First-principles data

| Crystal | System | Functional | Remark | Breaking Ir-H bond distance at the TS [Å] | ν‡ (magnitude of the imaginary frequency, fixed slab) [cm^-1] | net Bader charge on the adsorbate in the activated complex [e] | Change in forward activation energy on including zero-point energy [eV] |
|---|---|---|---|---|---|---|---|
| the reaction IrH(PF3)4* → Ir(PF3)4* + H* on Ir(111) precovered with 5.6 CO per nm² | 1.61 nm² cell | rev-vdW-DF2 | the barrier may be too high, as the path starts above the reactants' lowest state | 2.40 | 106 | -0.06 | -0.10 |